First-principles data

We ran ωB97M-V/SMD//B3LYP-D4 on the second intermediate in the aqueous cleavage of the B-N bond of B(NH2)2-NHB(NH2)2 (a cluster model of boron nitride) by H3PO4 (3 further explicit waters, etchant at 1 mol/L, associative path; at this point: adduct) and found that its Wiberg bond index of the B–N bond to the leaving group is 0.70, its IAO net charge q(B) of the central atom is 0.80 e, its IAO charge on the leaving N is -0.71 e and its WBI(B–O, new bond) is 0.92.